First-principles data

CaNi₂(P₂O₇)₂ (space group No. 1) / r2SCAN+U / electron DOS mass m_de: 16 m0 / conduction band effective density of states N_c at 300 K: 1.6e+21 cm⁻³ / separation between the lowest conduction band and the next one of the same spin: 0.15 eV / effective mass of a hole (m*_h): 12 m0 / density of states effective mass of holes: 7.7 m0 / effective DOS N_v (T = 300 K): 5.4e+20 cm⁻³